Calculated properties

| formula | space group | method | result |
|---|---|---|---|
| antiperovskite Li3OBr | Pm-3m | r2SCAN meta-GGA | self-trapping energy E$_{ST}$ of a hole 0.59 eV; hole polaron level above the VBM 1.75 eV |
| tetragonal ThPtGe$_{3}$ (1 0 0) | I4mm, no. 107 | r²SCAN+rVV10 | vacuum work function 4.13 eV |